Computed values

| Compound | System | Theory | Remark | Result |
|---|---|---|---|---|
| amorphous Ga-Zn mixed oxide with a molar Ga-to-Zn ratio of 5:1 | Ga atom (neighbours O at 1.88, 1.92, 1.92, 1.99 and 2.00 Å; nearest metal Ga at 2.72 Å; 3.74 Å from the defect) at an O vacancy (charge +1; the missing O was bonded to 2 Ga and 1 Zn; nearest metals Ga at 1.9 Å, Ga at 2.0 Å, Zn at 2.5 Å, Ga at 3.0 Å and Ga at 3.2 Å) | LAK on r2SCAN geometries | a learned potential made the glass; this form is never the stable one in HSE06 | s-projected atomic spin population (PAW sphere) 0.002 electrons; p-projected spin density integrated over the atomic PAW sphere 0.001 electrons; d component of the site-projected spin magnetisation (PAW sphere) 0.000 electrons |
| amorphous InGaZnO_x (In/Ga/Zn molar ratio 10/1/1) | In atom (neighbours O at 2.05, 2.08 and 2.08 Å; nearest metal In at 3.21 Å; 3.77 Å from the defect) with the most spin in its sphere at an O vacancy holding one H (charge 0; as H on metal; the missing O was bonded to 3 In; nearest metals In at 2.1 Å, In at 2.1 Å, In at 3.1 Å, In at 3.7 Å and Ga at 3.7 Å) | LAK on r2SCAN geometries | a learned potential made the glass; it may ionize in a larger cell; this form is never the stable one in HSE06 | s-projected atomic spin population (PAW sphere) 0.172 electrons; p-projected spin density integrated over the atomic PAW sphere 0.079 electrons; d component of the site-projected spin magnetisation (PAW sphere) -0.004 electrons |
| amorphous In-Zn mixed oxide with a molar In-to-Zn ratio of 1:3 | In atom (neighbours O at 2.16, 2.18, 2.19, 2.20, 2.24 and 2.45 Å; nearest metal Zn at 2.96 Å; 4.02 Å from the defect) at an O vacancy (charge +1; the missing O was bonded to 1 In and 3 Zn; nearest metals Zn at 1.6 Å, In at 2.1 Å, Zn at 2.1 Å, Zn at 2.5 Å and Zn at 3.1 Å) | LAK on r2SCAN geometries | a learned potential made the glass; it may ionize in a larger cell; this form is never the stable one in HSE06 | s-projected atomic spin population (PAW sphere) 0.003 electrons; p-projected spin density integrated over the atomic PAW sphere 0.000 electrons; d component of the site-projected spin magnetisation (PAW sphere) 0.000 electrons |
| amorphous In-Zn oxide (In:Zn = 1:1) | O atom (neighbours Zn at 2.14 Å (which has 4 O), In at 2.22 Å (5 O), In at 2.26 Å (6 O), In at 2.28 Å (6 O); 3.08 Å from the defect) at an O vacancy (charge +1; the missing O was bonded to 4 In; nearest metals In at 1.9 Å, In at 2.2 Å, In at 2.7 Å, In at 2.7 Å and Zn at 3.1 Å) | HSE06 on r2SCAN geometries | a learned potential made the glass; it may ionize in a larger cell; this form is never the stable one in HSE06 | s-projected atomic spin population (PAW sphere) 0.006 electrons; p-projected spin density integrated over the atomic PAW sphere 0.045 electrons |
| a-InGaZnO4 at a low density of 4.75 g/cm³ | Zn atom (neighbours O at 1.81, 1.83 and 2.15 Å; nearest metal Ga at 3.22 Å; 4.5 Å from the defect) at an O vacancy (charge +1; the missing O was bonded to 3 In and 1 Ga; nearest metals In at 2.3 Å, Ga at 2.3 Å, In at 2.4 Å, In at 2.5 Å and In at 3.6 Å) | LAK on r2SCAN geometries | a learned potential made the glass; this form is never the stable one in HSE06 | s-projected atomic spin population (PAW sphere) -0.002 electrons; p-projected spin density integrated over the atomic PAW sphere -0.002 electrons; d component of the site-projected spin magnetisation (PAW sphere) 0.003 electrons |
| amorphous In-Ga mixed oxide with a molar In-to-Ga ratio of 1:1 | H atom (neighbours In at 2.21 Å (which has 5 O); nearest O at 2.60 and 2.63 Å; H at 0.843 Å) at an O vacancy holding two H (charge +1; as H2; the missing O was bonded to 3 Ga; nearest metals Ga at 1.8 Å, Ga at 2.2 Å, Ga at 2.3 Å, Ga at 3.3 Å and In at 3.4 Å) | LAK on r2SCAN geometries | a learned potential made the glass; it may ionize in a larger cell; this form is never the stable one in HSE06 | s-projected atomic spin population (PAW sphere) 0.046 electrons |
| amorphous InGaZnO_x (In/Ga/Zn molar ratio 1/3/2) | O atom (neighbours Ga at 1.83 Å (which has 3 O), Ga at 1.87 Å (4 O), Zn at 1.99 Å (4 O); 2.79 Å from the defect) at an O vacancy (charge +1; the missing O was bonded to 3 Ga; nearest metals Ga at 1.7 Å, Ga at 1.7 Å, Zn at 3.1 Å, Ga at 3.3 Å and Zn at 3.3 Å) | r2SCAN | a learned potential made the glass; this form is never the stable one in HSE06 | s-projected atomic spin population (PAW sphere) 0.004 electrons; p-projected spin density integrated over the atomic PAW sphere 0.050 electrons |
| amorphous InGaZnO_x (In/Ga/Zn molar ratio 3/2/1) | O atom (neighbours Ga at 1.96 Å (which has 5 O), Ga at 1.97 Å (5 O), In at 2.21 Å (4 O), In at 2.28 Å (6 O); 3.82 Å from the defect) at an O vacancy holding one H (charge 0; as H on metal; the missing O was bonded to 1 In, 1 Ga and 1 Zn; nearest metals Ga at 1.9 Å, In at 2.0 Å, Zn at 2.3 Å, In at 2.8 Å and Ga at 3.0 Å) | LAK on r2SCAN geometries | a learned potential made the glass; it may ionize in a larger cell; this form is never the stable one in HSE06 | s-projected atomic spin population (PAW sphere) 0.007 electrons; p-projected spin density integrated over the atomic PAW sphere 0.054 electrons |
| amorphous InGaZnO_x (In/Ga/Zn molar ratio 1/3/6) | Zn atom (neighbours O at 1.97, 1.97, 1.99 and 2.08 Å; nearest metal Zn at 3.09 Å; 4.59 Å from the defect) at an O vacancy (charge +1; the missing O was bonded to 2 Ga and 2 Zn; nearest metals Ga at 1.9 Å, Zn at 2.4 Å, Zn at 2.4 Å, Ga at 2.7 Å and Ga at 3.5 Å) | HSE06 on r2SCAN geometries | a learned potential made the glass; this form is never the stable one in HSE06 | s-projected atomic spin population (PAW sphere) 0.002 electrons; p-projected spin density integrated over the atomic PAW sphere 0.001 electrons; d component of the site-projected spin magnetisation (PAW sphere) 0.001 electrons |
| amorphous In-Ga-Zn oxide (In:Ga:Zn = 2:3:1) | O atom (neighbours Ga at 1.88 Å (which has 4 O), Zn at 1.95 Å (4 O), Zn at 2.07 Å (4 O), Zn at 2.26 Å (5 O); H at 2.26 Å; 2.26 Å from the defect) at interstitial H (charge 0; as H on metal; nearest metals Zn at 1.8 Å, Ga at 2.6 Å, Ga at 2.7 Å, Ga at 2.9 Å and Zn at 3.1 Å) | r2SCAN | a learned potential made the glass; this form is never the stable one in HSE06 | s-projected atomic spin population (PAW sphere) 0.007 electrons; p-projected spin density integrated over the atomic PAW sphere 0.123 electrons |
| non-crystalline Ga2O3 | Ga atom (neighbours O at 1.86, 1.87, 1.88 and 1.89 Å; nearest metal Ga at 3.12 Å; 2.38 Å from the defect) at interstitial H (charge 0; as unbonded H; nearest metals Ga at 2.4 Å, Ga at 2.7 Å, Ga at 2.8 Å, Ga at 2.9 Å and Ga at 3.0 Å) | LAK on r2SCAN geometries | a learned potential made the glass; this form is never the stable one in HSE06 | s-projected atomic spin population (PAW sphere) -0.003 electrons; p-projected spin density integrated over the atomic PAW sphere -0.003 electrons; d component of the site-projected spin magnetisation (PAW sphere) 0.003 electrons |
| amorphous In-Zn mixed oxide with a molar In-to-Zn ratio of 1:2 | O atom (neighbours Zn at 1.96 Å (which has 4 O), Zn at 1.97 Å (4 O), Zn at 2.01 Å (4 O), Zn at 2.02 Å (4 O); 2.6 Å from the defect) at interstitial H (charge 0; as H on metal; nearest metals Zn at 1.7 Å, In at 2.4 Å, Zn at 2.8 Å, In at 2.9 Å and Zn at 3.1 Å) | HSE06 on r2SCAN geometries | a learned potential made the glass; the structure isn't a minimum in HSE06; this form is never the stable one in HSE06 | s-projected atomic spin population (PAW sphere) 0.004 electrons; p-projected spin density integrated over the atomic PAW sphere 0.084 electrons |
| amorphous In-Ga mixed oxide with a molar In-to-Ga ratio of 1:2 | In atom (neighbours O at 2.09, 2.09, 2.13, 2.16 and 2.21 Å; nearest metal Ga at 3.11 Å; 3.81 Å from the defect) at an O vacancy (charge +1; the missing O was bonded to 4 In; nearest metals In at 2.2 Å, In at 2.3 Å, In at 2.3 Å, Ga at 3.3 Å and Ga at 3.6 Å) | HSE06 on r2SCAN geometries | a learned potential made the glass; it may ionize in a larger cell; this form is never the stable one in HSE06 | s-projected atomic spin population (PAW sphere) 0.004 electrons; p-projected spin density integrated over the atomic PAW sphere 0.000 electrons; d component of the site-projected spin magnetisation (PAW sphere) 0.001 electrons |
| amorphous In-Ga mixed oxide with a molar In-to-Ga ratio of 1:5 | Ga atom (neighbours O at 1.88, 1.90 and 1.92 Å; nearest metal Ga at 3.08 Å; 1.9 Å from the defect) with the most spin in its sphere at an O vacancy holding one H (charge 0; as H on metal; the missing O was bonded to 1 In and 3 Ga; nearest metals Ga at 1.9 Å, Ga at 2.1 Å, In at 2.3 Å, Ga at 2.3 Å and In at 3.5 Å) | r2SCAN | a learned potential made the glass; it may ionize in a larger cell; this form is never the stable one in HSE06 | s-projected atomic spin population (PAW sphere) 0.163 electrons; p-projected spin density integrated over the atomic PAW sphere 0.096 electrons; d component of the site-projected spin magnetisation (PAW sphere) 0.008 electrons |
| amorphous Ga-Zn oxide (Ga:Zn = 2:1) | Ga atom (neighbours O at 1.82, 1.84 and 1.85 Å; nearest metal Ga at 2.75 Å; 1.92 Å from the defect) with the most spin in its sphere at an O vacancy holding one H (charge 0; as H on metal; the missing O was bonded to 3 Ga; nearest metals Ga at 1.6 Å, Ga at 1.9 Å, Ga at 2.1 Å, Ga at 3.6 Å and Ga at 3.6 Å) | LAK on r2SCAN geometries | a learned potential made the glass; this form is never the stable one in HSE06 | s-projected atomic spin population (PAW sphere) 0.071 electrons; p-projected spin density integrated over the atomic PAW sphere 0.091 electrons; d component of the site-projected spin magnetisation (PAW sphere) 0.013 electrons |
| amorphous InGaZnO_x (In/Ga/Zn molar ratio 1/2/1) | In atom (neighbours O at 2.09, 2.12, 2.16, 2.18, 2.19 and 2.21 Å; nearest metal Ga at 2.92 Å; 3.28 Å from the defect) at interstitial H (charge 0; as H on metal; nearest metals Zn at 1.8 Å, Ga at 2.2 Å, In at 3.2 Å, In at 3.3 Å and Ga at 3.3 Å) | HSE06 on r2SCAN geometries | a learned potential made the glass; the structure isn't a minimum in HSE06; this form is never the stable one in HSE06 | s-projected atomic spin population (PAW sphere) -0.001 electrons; p-projected spin density integrated over the atomic PAW sphere -0.001 electrons; d component of the site-projected spin magnetisation (PAW sphere) 0.000 electrons |
| amorphous Ga-Zn mixed oxide with a molar Ga-to-Zn ratio of 1:1 | O atom (neighbours Ga at 1.80 Å (which has 4 O), Ga at 1.86 Å (4 O), Zn at 2.00 Å (4 O); 2.24 Å from the defect) at an O vacancy (charge +1; the missing O was bonded to 1 Ga and 2 Zn; nearest metals Zn at 1.6 Å, Zn at 2.0 Å, Ga at 2.8 Å, Ga at 3.2 Å and Ga at 3.4 Å) | LAK on r2SCAN geometries | a learned potential made the glass; this form is never the stable one in HSE06 | s-projected atomic spin population (PAW sphere) 0.006 electrons; p-projected spin density integrated over the atomic PAW sphere 0.039 electrons |
| amorphous In-Zn mixed oxide with a molar In-to-Zn ratio of 5:1 | O atom (neighbours Zn at 1.88 Å (which has 4 O), Zn at 1.97 Å (4 O), In at 2.06 Å (4 O); H at 2.29 Å; 2.29 Å from the defect) with the most spin in its sphere at interstitial H (charge 0; as H on metal; nearest metals Zn at 1.7 Å, In at 2.1 Å, In at 3.0 Å, In at 3.1 Å and In at 3.2 Å) | LAK on r2SCAN geometries | a learned potential made the glass; the structure isn't a minimum in HSE06; this form is never the stable one in HSE06 | s-projected atomic spin population (PAW sphere) 0.007 electrons; p-projected spin density integrated over the atomic PAW sphere 0.286 electrons |
| amorphous Ga-Zn oxide (Ga:Zn = 1:2) | Ga atom (neighbours O at 1.81, 1.85, 1.86 and 1.87 Å; nearest metal Zn at 2.75 Å; 4.11 Å from the defect) at an O vacancy (charge +1; the missing O was bonded to 1 Ga and 3 Zn; nearest metals Ga at 1.6 Å, Zn at 2.0 Å, Zn at 2.2 Å, Zn at 2.3 Å and Zn at 3.2 Å) | r2SCAN | a learned potential made the glass; this form is never the stable one in HSE06 | s-projected atomic spin population (PAW sphere) 0.002 electrons; p-projected spin density integrated over the atomic PAW sphere 0.003 electrons; d component of the site-projected spin magnetisation (PAW sphere) 0.001 electrons |
| amorphous InGaZnO_x (In/Ga/Zn molar ratio 1/1/4) | O atom (neighbours Ga at 1.87 Å (which has 4 O), Zn at 1.97 Å (3 O), Zn at 2.02 Å (4 O), Zn at 2.10 Å (5 O); 2.85 Å from the defect) at an O vacancy (charge +1; the missing O was bonded to 1 In and 3 Zn; nearest metals Zn at 1.7 Å, Zn at 1.9 Å, In at 2.1 Å, Zn at 2.5 Å and Ga at 3.6 Å) | LAK on r2SCAN geometries | a learned potential made the glass; it may ionize in a larger cell; this form is never the stable one in HSE06 | s-projected atomic spin population (PAW sphere) 0.005 electrons; p-projected spin density integrated over the atomic PAW sphere 0.043 electrons |
| amorphous InGaZnO_x (In/Ga/Zn molar ratio 4/2/3) | In atom (neighbours O at 2.11, 2.16, 2.18 and 2.28 Å; nearest metal In at 3.16 Å; 3.2 Å from the defect) with the most spin in its sphere at an O vacancy (charge +1; the missing O was bonded to 2 In and 2 Zn; nearest metals In at 2.0 Å, Zn at 2.2 Å, Zn at 2.6 Å, In at 3.2 Å and In at 3.5 Å) | HSE06 on r2SCAN geometries | a learned potential made the glass; it may ionize in a larger cell; this form is never the stable one in HSE06 | s-projected atomic spin population (PAW sphere) 0.142 electrons; p-projected spin density integrated over the atomic PAW sphere 0.034 electrons; d component of the site-projected spin magnetisation (PAW sphere) 0.006 electrons |
| amorphous InGaZnO_x (In/Ga/Zn molar ratio 1/4/1) | Zn atom (neighbours O at 1.92, 1.96 and 1.98 Å; H at 1.70 Å; nearest metal Ga at 2.88 Å; 1.7 Å from the defect) at an O vacancy holding one H (charge 0; as H on metal; the missing O was bonded to 1 In, 1 Ga and 1 Zn; nearest metals Ga at 1.7 Å, In at 1.8 Å, Zn at 2.1 Å, Ga at 3.5 Å and Zn at 3.6 Å) | r2SCAN | a learned potential made the glass; it may ionize in a larger cell; this form is never the stable one in HSE06 | s-projected atomic spin population (PAW sphere) 0.023 electrons; p-projected spin density integrated over the atomic PAW sphere 0.030 electrons; d component of the site-projected spin magnetisation (PAW sphere) 0.010 electrons |
| amorphous InGaZnO_x (In/Ga/Zn molar ratio 3/1/1) | In atom (neighbours O at 2.04, 2.21, 2.21, 2.23 and 2.29 Å; H at 1.90 Å; nearest metal In at 3.02 Å; 1.9 Å from the defect) at an O vacancy holding one H (charge 0; as H on metal; the missing O was bonded to 3 In; nearest metals In at 1.9 Å, In at 2.1 Å, In at 2.5 Å, Zn at 2.6 Å and In at 3.6 Å) | r2SCAN | a learned potential made the glass; this form is never the stable one in HSE06 | s-projected atomic spin population (PAW sphere) 0.006 electrons; p-projected spin density integrated over the atomic PAW sphere 0.009 electrons; d component of the site-projected spin magnetisation (PAW sphere) 0.004 electrons |
| amorphous In-Ga-Zn oxide (In:Ga:Zn = 4:1:1) | In atom (neighbours O at 2.03, 2.08, 2.08 and 2.08 Å; nearest metal Zn at 3.02 Å; 2.51 Å from the defect) at an O vacancy holding one H (charge 0; as H on metal; the missing O was bonded to 3 In and 1 Ga; nearest metals In at 1.8 Å, In at 1.9 Å, In at 2.5 Å, In at 3.3 Å and In at 3.4 Å) | HSE06 on r2SCAN geometries | a learned potential made the glass; it may ionize in a larger cell; this form is never the stable one in HSE06 | s-projected atomic spin population (PAW sphere) 0.002 electrons; p-projected spin density integrated over the atomic PAW sphere -0.001 electrons; d component of the site-projected spin magnetisation (PAW sphere) 0.000 electrons |